First-principles data

Q: What does PBEsol give for Fr$_{2}$Na$_{2}$TeSe (space group #74)?
A: The mean electron effective mass is 0.18 m_e.

Q: What does optB86b-vdW give for BaSe$_{3}$ (space group #127) (remark: doubtful)?
A: The mean electron effective mass is 0.23 m_e.

Q: What does rVV10 give for CaAgTeCl (space group R-3m)?
A: The mean electron effective mass is 0.24 m_e.

Task: estimate the HSE06 result for Au2CdSiSe4 (space group I-42m).
Answer: mean electron effective mass 0.06 m_e